Task: estimate the PET-MAD-S 1.6 (machine-learned potential) result for orthorhombic Ti2ZrTaW4Si4 (No. 38).
Answer: arithmetic mean of the Voigt and Reuss shear moduli 115.8 GPa, modulus of elasticity (Hill average) 291.6 GPa, VRH Poisson's ratio 0.259, isotropic aggregate VP 5.652 km s⁻¹, transverse wave speed cT in a polycrystalline solid 3.223 km s⁻¹ and elastic Debye temperature θD 431.5 K

Task: estimate the GW (G₀W₀@r2SCAN) result for orthorhombic magnesium cadmium hafnium oxide (MgCdHfO4) (No. 74).
Answer: calculated bandgap energy 4.48 eV

Q: What does DFT-PBEsol give for tetragonal yttrium antimonide (Y2Sb) (No. 129)?
A: The elastic constant C33 is 156.2 GPa, the elastic constant C44 is 34.74 GPa, the VRH Poisson's ratio is 0.256, the isotropic aggregate VP is 4.425 km s⁻¹, the transverse wave speed cT in a polycrystalline solid is 2.533 km s⁻¹ and the elastic Debye temperature θD is 278.6 K.

Q: What does MACE-MPA-0 (machine-learned potential) give for hexagonal potassium tantalum selenide (KTaSe2) (No. 194)?
A: The E_f is -0.90 eV atom⁻¹.

Task: estimate the vdW-DF3-opt2 result for zircon-type ScVO4 (-1.2% uniaxial strain parallel to [001]).
Answer: strain energy 1.356 meV per atom and uniaxial normal stress (compression negative) -3.013 GPa

Task: estimate the DFT-HSE06 result for hexagonal intermetallic Nb4Ni3 (No. 191) (remark: without LO-TO splitting).
Answer: highest optical phonon frequency at Γ 338 cm-1

Task: estimate the HSE06+D3(BJ) result for triclinic C8H10ClN3O (No. 2) (at p = 0.5 GPa).
Answer: calculated direct gap Eg,dir 3.758 eV

Q: What does DFT-r2SCAN give for cubic intermetallic ErPt3 (No. 221)?
A: The magnetization M is 0.76 μ_B/atom.

Q: What does DFT (LDA) give for monoclinic intermetallic RhRu4Ni3 (No. 10)?
A: The volume per atom is 12.2 A^3/atom.

Task: estimate the DFT-r2SCAN result for GdSiO (C2/m).
Answer: magnetization M 0.00 μ_B/atom

Q: What does mBEEF give for simple cubic BaBiO3 (at p = 8 GPa)?
A: The DOS within ~0.2 eV of EF is 0.144 states/eV per atom.

Task: estimate the DFT-PBEsol result for tetragonal sodium tantalum fluoride (NaTaF6) (No. 132) (+4.5% [001]/[110] shear strain).
Answer: harmonic average of the effective mass of holes over crystal directions 4.889 m₀, strain energy -0.016 meV per atom and shear stress τ 0.031 GPa

Q: What does SevenNet-l3i5 (machine-learned potential) give for cubic cesium gold iridium chloride (Cs2AuIrCl6) (No. 225)?
A: The minimum optical phonon frequency ω_min at the Γ point (imaginary modes negative) is 20.36 cm-1.

Q: What does DFT-HSE06 give for triclinic GaB4As3PSb (No. 1) (ε_biax = +1% in the (100) plane)?
A: The calculated bandgap energy is 1.53 eV.

Q: What does PET-MAD-S 1.6 (machine-learned potential) give for rhombohedral tin mercury zinc telluride (SnHg2ZnTe4) (No. 160)?
A: The E_f is -0.23 eV atom⁻¹.

Task: estimate the DFT-HSE06 result for Cu2CdSnTe4 (Aem2).
Answer: E_f -0.28 eV atom⁻¹

Task: estimate the WC result for monoclinic francium rubidium potassium chloride (FrRbK2Cl4) (No. 10) (at the lattice parameters of CsRbK2Cl4).
Answer: calculated direct gap Eg,dir 4.672 eV

Task: estimate the DFT-HSE06 result for CuSnBi (R-3m) (remark: doubtful).
Answer: DOS within ~0.2 eV of EF 0.296 states/eV per atom

Q: What does DFT-PBEsol give for HoAs2O4Cl (P4/mmm)?
A: The density is 6.335 g/cc, the average nearest-neighbor distance ⟨dNN⟩ is 2.199 Å, the a-axis lattice constant is 3.609 Å, the unit cell dimension c is 8.335 Å and the avg. NN distance at the As site (4 neighbors) is 2.027 Å.

Q: What does r2SCAN+rVV10 give for Fe7Ga3 (C2/m)?
A: The DOS within ~0.2 eV of EF is 0.421 states/eV per atom, the spin polarization near the Fermi level is -17.65 % and the largest single-site spin moment (m_max) is 2.646 Bohr magnetons.

Task: estimate the MACE-MPA-0 (machine-learned potential) result for Sc2Ti3N4 (P-3m1) (-1% biaxial strain in the (0001) plane).
Answer: strain energy 3.400 meV per atom and mean in-plane stress (negative in compression) -4.892 GPa

Task: estimate the DFT-PBEsol result for monoclinic HgSbSe2I (No. 12).
Answer: harmonic average of the effective mass of holes over crystal directions 0.455 m₀

Task: estimate the DFT-r2SCAN result for rhombohedral BiAlO3 (R3c) (+1.2% uniaxial strain along [11-20]).
Answer: volume per atom 11.2 A^3/atom

Task: estimate the EAM (force field) result for rhombohedral intermetallic MoPd3 (No. 166).
Answer: elastic constant C44 28.68 GPa, VRH Poisson's ratio 0.394, isotropic aggregate VP 4.104 km s⁻¹, transverse wave speed cT in a polycrystalline solid 1.714 km s⁻¹ and elastic Debye temperature θD 231.9 K

Task: estimate the MS-PBEl result for L10 PtMn (ε_biax = +2% in the (100) plane).
Answer: largest single-site spin moment (m_max) 3.860 Bohr magnetons
In experiments on unstrained PtMn (P4/mmm), the ordered moment is 4.3 μB (for Mn, atomically ordered).

Q: What does DFT-HSE06 give for rhombohedral CsLiO8BrCl (No. 160)?
A: The density is 3.191 g/cc, the average nearest-neighbor distance ⟨dNN⟩ is 1.689 Å, the a-axis lattice constant is 5.648 Å, the unit cell dimension c is 21.65 Å and the avg. NN distance at the Li site (6 neighbors) is 2.589 Å.

Q: What does DFT-PBEsol give for monoclinic intermetallic Mn3Cu5 (No. 10)?
A: The E_f is 0.15 eV atom⁻¹.

Task: estimate the DFT-r2SCAN result for cubic cesium rubidium rhodium oxide (Cs2RbRhO6) (No. 225) (ε_biax = -1% in the (001) plane).
Answer: volume per atom 18.8 A^3/atom

Task: estimate the r2SCAN+rVV10 result for trigonal TaNb2S3Se3 (No. 156) (remark: doubtful: it includes the strain energy of another functional's geometry).
Answer: E_f -1.07 eV atom⁻¹

Q: What does DFT-HSE06 give for trigonal In4NPBi2 (No. 156) (at p = 8 GPa) (remark: doubtful)?
A: The DOS within ~0.2 eV of EF is 0.318 states/eV per atom.

Task: estimate the DFT (LDA) result for NaBe4As3 (P4/mmm).
Answer: volume per atom 15.6 A^3/atom

Task: estimate the PET-OMAD-S (machine-learned potential) result for Ti3Pt (Pm-3n) (+2.25% shear strain between [110] and [001]).
Answer: strain energy 1.884 meV per atom and shear stress τ 1.725 GPa